Simulation summary

In4SbAsP2 (P-42m) was studied in PBE, where its cell volume per atom equals 29.6 Å^3/atom.

Within PBEsol, a neutral V_Mg center (site 2 of 2) in MgZn2O3 (P3m1) (36-atom cell, from the pure elements) is found to have a formation enthalpy of 8.49 eV.